Calculated properties

Crystal; Symmetry; Case; Method; Remark; Result
bare Al(111); -; ordered monolayer of the thiol C8H18S (R-SH → RS* + ½ H2, R = octyl), 4.15 molecules per nm², 2 per cell; BEEF-vdW on rev-vdW-DF2 geometries; "this kind of calculation missed its lab check; such changes were mostly too negative; a thicker slab binds a little more weakly"; work function difference (coated minus uncoated) -0.82 eV
CoCl₂(101̄4) with a single CoCl₂ unit added; -; reaction Co(hfac)* + Cl* → CoCl(hfac)(g) at the added Co atom (originally bonded to 4 Cl), lateral cell area of 1.49 nm²; rev-vdW-DF2//r2SCAN+rVV10; not checked against measurements; E_des of the etch product 1.42 eV
orthorhombic RhSi; Pnma; substitutional In on the Si site (InSi), chemical potentials bounded by the elemental phases or spontaneous vacancy formation, competing compounds not considered; RPBE on r2SCAN geometries; not checked against measurements; "In impurity formation energy in the Rh-rich limit, referenced to bulk In 0.38 eV; In impurity formation energy in the Si-rich limit, referenced to bulk In 1.96 eV"
Si(OEt)4 adsorbed on bare monoclinic HfO2(001); -; adsorbed as the whole molecule, 0.95 per square nanometre; RPBE-D3//r2SCAN+rVV10; "not checked against measurements; partly dissociated, with a bond stretched by over 18%; the surface is metastable, as it has a lower form; at best metastable, as a reacted form is lower in r2SCAN+rVV10"; adsorption energy, defined as E(adsorbate/surface) − E(surface) − E(free adsorbate) -2.66 eV
an extra Be atom in amorphous TaB2; -; relaxed from the largest voids, mean over sites; RPBE on r2SCAN geometries; "not checked against measurements; a learned potential made the glass"; solution energy with bulk beryllium as the reference state -0.09 eV
wurtzite-phase AlN(0001) layer between two silver (001) contacts held at the same potential; -; 8 cation layers thick, fcc Ag strained to match the film, abrupt interfaces, single domain; r2SCAN+rVV10; "this method missed its lab check; the electrode is strained by up to 7.0%; an electrode reconstructed; includes any change in the interface's bonding"; "n-type Schottky barrier for P away from the electrode relative to P toward it 1.50 eV; λ_eff 0.052 Å"
CF4 adsorbed on fluorinated rutile SnO2(110), with 4.7 terminal F and 4.7 bridging F per nm²; -; coverage 0.78 per nm², intact; rev-vdW-DF2//r2SCAN+rVV10; "not checked against measurements; depends on the slab's thickness"; adsorption energy, defined as E(adsorbate/surface) − E(surface) − E(free adsorbate) -0.15 eV
homogeneous gas reaction in which NbBr₅ and SiH₂I₂ swap ligands to yield NbBr₄I and SiH₂BrI; -; -; transition-state theory with Eckart tunneling on ωB97M-V//ωB97X-D3(BJ); not checked against measurements; "log10 per-collision reaction probability (HPL, 100 °C) -15.6; log10 per-collision reaction probability (HPL, 200 °C) -13.7; log10 per-collision reaction probability (HPL, 300 °C) -12.4; log10 per-collision reaction probability (HPL, 400 °C) -11.5"
amorphous Ga-Zn oxide (Ga:Zn = 5:1); -; O atom (neighbours Ga at 1.80 Å (which has 4 O), Ga at 1.83 Å (5 O), Zn at 2.07 Å (4 O)), defect-free, quenched sample 4; LAK ΔSCF on r2SCAN geometries; "not checked against measurements; a learned potential made the glass"; O 1s core-level binding energy shift relative to the O average in the defect-free film -0.15 eV
H–P bond cleavage in adsorbed PH on Pt(111), leaving H* and P*; -; -; RPBE//rev-vdW-DF2; not checked against measurements; reaction energy relative to isolated adsorbed species, without coadsorbate interactions -0.45 eV
single B atom inserted into amorphous TiSi; -; in one cell, at the most stable site, with nearby atoms Si 2.00, Si 2.04, Si 2.04, Ti 2.34, Ti 2.47, Ti 2.49, Ti 2.54, Ti 2.60, Ti 2.74 Å away; r2SCAN; a learned potential made the glass; "lowest of the three normal-mode frequencies of boron in a rigid host 352 cm⁻¹; B vibrational frequency (host atoms fixed, middle of three modes) 600 cm⁻¹; B vibrational frequency (frozen host, highest of three modes) 643 cm⁻¹"
monoclinic ZrO₂; P2₁/c; Hf–N complex (HfZr–NO), charge 0, spin 1/2, on the O site with 3 Zr at a mean 2.09 Å, about C1 symmetry, nucleus: Zr with 6 O at 2.07 to 2.28 Å and 1 N at 2.12 Å, 2.12 Å from the atom with the most spin; HSE06; "this charge is never the stable one; the isotropic part is numerically unsure by about 3 MHz; the isotropic part lacks core polarization"; "⁹¹Zr principal hyperfine coupling constant of smallest magnitude 10.1 MHz; ⁹¹Zr principal hyperfine coupling constant of intermediate magnitude 15.3 MHz; ⁹¹Zr principal hyperfine coupling constant of largest magnitude 16.1 MHz"
reconstructed bare β-Si₃N₄(0001); -; one impact of a neutral 25 eV O atom, perpendicular impact aimed 0.1 Å from the highest Si atom, trajectory 0.10 Å from an Si lying 0.6 Å below the top and 1.66 Å from an N at the top, slab temperature 0 K; r2SCAN; "not checked against measurements; one trajectory, not a mean"; net energy change of the relaxed slab plus any departed species at rest, relative to the pristine slab and the free projectile 3.57 eV
protonolysis reaction Al(CH₃)I₂(g) + HI(g) → AlI₃(g) + CH₄(g); -; -; PW6B95-D3(BJ)//ωB97X-D3(BJ); the same calculation in ωB97M-V missed its lab check on activation energies; activation enthalpy at 298 K relative to the separated reactants on the singlet surface 15.0 kJ mol⁻¹
amorphous In-Ga oxide (In:Ga = 1:1); -; In atom (bonded to 5 O at 2.03 to 2.32 Å) (the lower in coupling of 2 such), defect-free, quenched sample 7; LAK on r2SCAN geometries; "such values missed their lab check, which had only other elements; a learned potential made the glass"; ¹¹⁵In NQCC (C_Q) -130 MHz
diffusive transport of magnesium along the Al(111)/TiN(111) coincidence interface (TiN terminated by Ti); -; 13:12 coincidence cell, rotation angle 16.1°, TiN strained by -1.7% and -1.7%; r2SCAN; "this method missed its lab check; an idealized interface"; "Em of the substitutional Mg–Al vacancy pair along [1̄01] 0.75 eV; Em of the substitutional Mg–Al vacancy pair along [12̄1] 0.75 eV"
bare α-Al2O3(0001); -; reaction SiH4 → SiH3* + H* (dissociative adsorption), periodic cell with a 1.37 nm² cross section; rev-vdW-DF2//r2SCAN+rVV10; not checked against measurements; "reactant Ead (negative for exothermic adsorption) -0.51 eV; reaction energy from the separated reactants to the product, at the best site found -1.02 eV"
interstitial H in amorphous In-Sn-Zn oxide (In:Sn:Zn = 4:1:1); -; mean over samples, Fermi level at the conduction band minimum, against ½H2; HSE06 (relaxed in HSE06); "a learned potential made the glass; the activation energy is too high, to judge by measurements on In-Ga-Zn oxides"; combined formation (lowest) and long-range migration energy, E_f + Eb, in the +1 charge state -0.20 eV
Si dangling bond with two Si and one O back bonds near the Si(001)/Al₂O₃ interface; -; 0.6 Å into the Si from interface 1, the upper (001) face of Si against Al2O3, total charge 0, reaction: Si-H + HCl → Si-Cl + H2; HSE06; "one path at one site in one model; not checked against measurements"; E(separated products) − E(separated reactants) -0.02 eV
the reaction Zr(CH3O)(MeCp)2(CH3)* → Zr(CH3O)(MeCp)2* + CH3* on Si-terminated ZrSi2(021) (axes c < a < b); -; -; harmonic transition-state theory on r2SCAN+rVV10//rev-vdW-DF2; "the same calculation in rev-vdW-DF2 missed its lab check on barriers; only an estimate, as no saddle converged"; "log10(kf/s⁻¹) at 200 °C 10.1; log10(kf/s⁻¹) at 300 °C 10.7; log10(kf/s⁻¹) at 400 °C 11.2; log10 of the reverse reaction rate per site in s⁻¹ at unit coverages and 300 °C 1.2; reactive sticking coefficient at 300 °C (log10) 0.0"
interstitial H near the interface of HfO2 on GaN(0001); -; 4.6 Å into the amorphous HfO2 from interface 2, the N face, (000-1), of GaN against HfO2, bonded to 1 O at charge +1, bonded to 3 Hf at charge -1; HSE06; one site in one model; "net magnetic moment (spin only) in charge state -1 0.00 μ_B; d_min of the H atom (bond to Hf, q = -1) 1.991 Å; IAO charge on the hydrogen atom (q = -1) -0.23 e"
bare (101̄0) surface of AlN; -; ordered monolayer of the carboxylic acid C3H6O2 (R-COOH → RCOO* + H*, R = ethyl, H* on a surface anion), 3.24 molecules per square nanometre, with 1 in the computational cell; rev-vdW-DF2; "this kind of calculation missed its lab check; such changes were mostly too negative"; work function shift relative to the uncoated surface, from the vacuum potential step in the absence of band bending -1.87 eV
C; Fd-3m; Ge on C's site next to S on C's site, charge -1, spin 1/2, about Cs symmetry, nucleus: S with 3 C at 1.71 to 1.97 Å and 1 Ge at 1.98 Å, part of the defect, 1.97 Å from the atom with the most spin; PBEsol on HSE06 geometries; -; "³³S quadrupolar coupling constant CQ -14.6 MHz; spin density integrated over the atom's Voronoi cell 0.227 electrons"
amorphous multicomponent oxide with In, Ga and Zn cations in a mole ratio of 1:3:6; -; "O atom (bonded to 1 Ga and 3 Zn; 3.45 Å from the defect) at an O vacancy (charge 0; the missing O was bonded to 4 Zn; nearest metals Zn at 1.6 Å, Zn at 1.8 Å, Zn at 1.8 Å, Zn at 2.9 Å and Zn at 3.1 Å)"; HSE06 on r2SCAN geometries; "such values missed their lab check; a learned potential made the glass"; ¹⁷O quadrupole coupling C_Q (eQV_zz/h) 3.24 MHz
Si–As bond rupture of SiF₃–AsH₂, a Si:As cluster model, by water-solvated OH⁻; -; 1 M etchant, 3 more waters treated explicitly, associative channel; r2SCAN-D4/SMD//B3LYP-D4; this method missed its lab check; "G(reactant complex) − G(separated reactants) at 25 °C 33.5 kJ mol⁻¹; relative Gibbs energy of intermediate 1 (adduct, 25 °C, separated reactants = 0) -63.3 kJ mol⁻¹; Gibbs energy at 25 °C of the second transition state, where the silicon–arsenic bond breaks, referenced to infinitely separated reactants -24.1 kJ mol⁻¹; relative free energy of the bond-cleaved second intermediate bearing a new group on its center (25 °C, sum of isolated reactants set to zero) -41.0 kJ mol⁻¹; ΔG(isolated reactants → IM3) at 25 °C (bond broken and new group on the center in IM3) -34.3 kJ mol⁻¹; relative Gibbs energy of the post-reaction complex (25 °C, separated reactants as zero) -140.6 kJ mol⁻¹"
trigonal Ta₂N; P3̄m1; unsupported Ø 0.65 nm nanowire with [0001] axial orientation, made, wire stoichiometry Ta₈N₄, 12 atoms in the 1D unit cell, temperature 300 K, axial current flow; PBEsol on rescaled r2SCAN geometries; not checked against measurements; "conductance in the ballistic limit 1.48 G₀; ballistic electrical conductance divided by cross-section area 0.352 ×10¹⁵ S/m²; ballistic conductance per unit area relative to bulk 0.386; electrical conductivity normalized to the bulk value for the same constant relaxation time 0.0575; ratio of majority-spin to total ballistic conductance 65 %"
amorphous multicomponent oxide with In, Ga and Zn cations in a mole ratio of 3:1:1; -; "O atom (bonded to 1 In, 1 Ga and 1 Zn; 2.76 Å from the defect) at an O vacancy with one H 2.9 Å away (charge -1; as H on metal; the missing O was bonded to 2 In, 1 Ga and 1 Zn; the metals nearest to the vacant site are In at 1.4 Å, Ga at 1.7 Å, In at 2.5 Å, Zn at 2.5 Å and In at 3.6 Å)"; r2SCAN; "such values missed their lab check; a learned potential made the glass; metals trap two of the electrons, and in HSE06 such forms are almost never as stable as charge +1"; "¹⁷O quadrupole coupling C_Q (eQV_zz/h) 4.19 MHz; quadrupole asymmetry parameter η 0.71"
ionization of [Hf(C₆H₄O₂)₂(H₂O)₃] in water to its conjugate base [Hf(C₆H₄O₂)₂(OH)(H₂O)₂]⁻ and H⁺; -; ligand, in any protonation state: catecholate; r2SCAN-D4/SMD//B3LYP-D4 with 12 explicit outer waters; "the same calculation in ωB97M-V/SMD missed its lab check; the method's mean absolute error on like measurements is 2.6 log units"; −log₁₀ Ka (T = 25 °C) 3.9
bixbyite In2O3; Ia-3; C on O's site next to interstitial H, net spin 1 μB at charge 0 and 0 μB at charge -1; DD-r2SCAN; "one charge is never the lowest (negative U); the carrier changes its orbital on the way; the host also self-traps holes; such barriers missed their lab check, and real ones can be far lower"; Marcus barrier height for hole trapping at the defect with charge -1 0.84 eV
amorphous InGaZnO₄ with 6.9 OH/nm²; -; "reaction O-H* + O-Zr(NMe2)3* → (O)2Zr(NMe2)2* + HNMe2 (later ligand exchange; following O-H* + Zr(NMe2)4 → O-Zr(NMe2)3* + HNMe2; the grafted Zr is bonded to one O and one OH of the surface), 1.16 nm² slab cell"; HSE06-D3(BJ)//r2SCAN+rVV10; "r2SCAN+rVV10 missed its lab check on barriers; a lower path may exist; may be largely strain; one patch of a glass that a learned potential made; other bonds change too; the saddle may be that of another motion"; back-reaction barrier (largest minimum-to-saddle climb) 0.79 eV
homogeneous gas reaction in which Co(CH₂CHCH₂)(CO)₃ and SiH(CH₃)₃ swap ligands to yield CoH(CO)₃ and Si(CH₂CHCH₂)(CH₃)₃; -; -; PW6B95-D3(BJ)//ωB97X-D3(BJ); not checked against measurements; activation enthalpy at 298 K relative to the separated reactants on the singlet surface 133.7 kJ mol⁻¹
antipolar orthorhombic (Pbca) ZrO2 with Ca on 6.25% of the cation sites and Ta on 12.5% of the cation sites; -; stress-free, one quasi-random Zr26Ta4Ca2O64 cell; HSE06 on r2SCAN+rVV10 geometries; not checked against measurements; relative energy (polar Pca2_1 phase = 0) -2.8 meV per formula unit